Simulation summary

According to rMS-RPBEl, spinel germanium nitride (+1% strain applied along the [001] axis) has an energy difference ΔE with respect to the unstrained lattice of -0.290 meV atom⁻¹ and a σ (uniaxial, tension positive) of 2.039 GPa.
According to RPA@r2SCAN, SnSiP2 in I-42d has a ΔE$_f$ of 0.06 eV/atom.
At the PBEsol+DMFT level, Co$_3$Ge$_2$ in R-3m, #166 shows a largest persistent d-electron local moment in the paramagnet of 0.349 Bohr magnetons, an instantaneous d-shell moment (maximum over sites) of 1.439 Bohr magnetons and a quasiparticle mass renormalisation of 1.633.
At the DFT-PBEsol level, TaSnF$_6$ in Fm-3m, #225 (remark: without LO-TO splitting) shows a maximum zone-center phonon frequency (no LO-TO splitting) of 493 1/cm.
At the DFT (LDA) level, AgBC4N4 in P-43m (-3% uniaxial strain along [001]) shows an energy difference ΔE with respect to the unstrained lattice of 0.443 meV atom⁻¹ and a σ (uniaxial, tension positive) of -0.247 GPa.
According to rVV10+SOC, MgThN2 in Pmmn has a hole effective mass m$_h$* harmonically averaged over directions of 1.296 m₀, an arithmetic mean of the Voigt and Reuss shear moduli of 52.94 GPa, a polycrystalline Young's modulus (Hill) of 135.0 GPa, a ν$_H$ of 0.275, a polycrystalline longitudinal elastic wave velocity v$_l$ of 4.834 km s⁻¹ and a v$_t$ (polycrystal) of 2.694 km s⁻¹.
According to PET-MAD-S 1.6 (machine-learned potential), BaCaAg2As2 in P-3m1 (+1% biaxial strain in the (11-20) plane) has an energy difference ΔE with respect to the unstrained lattice of 1.456 meV atom⁻¹ and an average in-plane stress (tensile positive) of 0.942 GPa.
At the DFT-r2SCAN level, K$_2$SeI$_4$ in I4/mmm, #139 ([001], [110] shear strain component = +2.25%) shows an energy difference ΔE with respect to the unstrained lattice of 0.251 meV atom⁻¹ and a shearing stress (τ) of 0.082 GPa.